DFT (r2SCAN) predicts that BaNb₂O₉V₂ in Cmc2₁ has a maximum atom-resolved spin moment of 1.860 μB.
DFT-PBE predicts that MgMn₂O₄ in Cmc2₁ has a maximum atom-resolved spin moment of 3.056 μB.